Computed values

ZrHfS₂Se₂ (P2₁/m), free-standing 2D crystal, 1 layer; HSE06+D3; theoretical direct band gap: 1.572 eV
AlIn₂N₂As (Imm2), (1 0 0)-oriented surface, 3.7 Å film; rev-vdW-DF2; theoretical direct band gap: 1.859 eV
AcHO₂ (P2₁), (1 0 0)-oriented surface, 4.2 Å film; MS2; theoretical direct band gap: 3.400 eV
AlBN₂ (Pc); r2SCAN+rVV10; theoretical direct band gap: 3.775 eV
AuO (P21/c); LDA (remark: doubtful: the gap is so narrow that the bands may be crossed or inverted); theoretical direct band gap: 0.505 eV
AlBAs₂ (P4̄m2), (1 0 0)-oriented surface, 16.4 Å film; HSE06; theoretical direct band gap: 1.157 eV
Pt₂HfS₃Se₃ (Cm), free-standing 2D crystal, 2 layers; HSE06+D3; theoretical direct band gap: 1.567 eV
K2TlCl3 (Immm); HSE06; theoretical direct band gap: 4.950 eV